At the HSE06 on r2SCAN geometries level, an In atom (bonded to 6 O; 3.63 Å from the defect) at an O vacancy holding one H (charge +1; as H on metal; the missing O was bonded to 3 In; nearest metals In at 2.1 Å, In at 2.3 Å, In at 2.4 Å, Zn at 3.1 Å and In at 3.8 Å) in In-Zn-O in the amorphous phase (In:Zn at. ratio 5:1) (remark: such values missed their lab check, which had only other elements; a learned potential made the glass) shows an indium-115 quadrupolar coupling C_Q of 333 MHz.